Simulation summary

With AM05, we obtain for Hf_Ti in VTiCN (space group R3m, No. 160) (1/7 substitution) a mean density of states in a window of roughly ±0.4 eV centred on EF of 0.423 states/eV per atom.
With LDA, we obtain for Pb_In in rock salt InP (1/16 substitution) (remark: doubtful) a mean density of states in a window of roughly ±0.4 eV centred on EF of 0.470 states/eV per atom.
With PBEsol, we obtain for Ti_W in ordered W0.5Mo0.5N (space group P6_3/mmc, No. 194) (1/8 substitution) a mean density of states in a window of roughly ±0.4 eV centred on EF of 0.328 states/eV per atom.
Calculations on N_O (site 3 of 4) in Ca3ZnCu2O6 (calcium zinc copper oxide) (space group P2/m, No. 10) (doped with 4.17% nitrogen) with PBE yield a mean density of states in a window of roughly ±0.4 eV centred on EF of 0.212 states/eV per atom.
Calculations on a neutral Ni vacancy in Mn3Ni2Si (space group Fd-3m) (24-atom cell) with r2SCAN yield a mean density of states in a window of roughly ±0.4 eV centred on EF of 0.429 states/eV per atom, a spin polarization around the Fermi energy of -5.73 %, a net spin magnetisation per cell of 45.99 Bohr magnetons and a largest on-site spin moment of 3.656 Bohr magnetons.
Calculations on v_S[0] (site 5 of 8) in NbW2MoS8 (niobium tungsten molybdenum sulfide) (space group P3m1, No. 156) (supercell of 36 atoms) with GFN1-xTB (tight binding) (remark: doubtful: it relaxed to a cell whose proportions differ from the given one's by over 8%) yield a mean density of states in a window of roughly ±0.4 eV centred on EF of 0.304 states/eV per atom.
Calculations on TiNbSi4 (space group F222) with PW91 yield a mean density of states in a window of roughly ±0.4 eV centred on EF of 0.277 states/eV per atom.
Calculations on Sn2Si5 (tin silicide) (space group R3m, No. 160) with rVV10 yield a mean density of states in a window of roughly ±0.4 eV centred on EF of 0.064 states/eV per atom.